First-principles data

Cl-terminated m-HfO2(-111) (9.2 Cl nm⁻²), top Hf atom (originally bonded to 4 O and 3 Cl) carrying 1 CH3 (the surface has 1 Cl fewer), surface area of 1.31 nm² per cell | r2SCAN+rVV10 (remark: includes the strain of a crowded layer) | Bader partial charge on the hafnium atom: 2.40 e | total net charge on the ligands (Bader): -0.46 e | outward displacement Δz of the hafnium atom: 2.89 Å | shortest bond distance from the Hf atom to the surface: 2.40 Å | number of unbroken bonds between the Hf atom and the surface: 4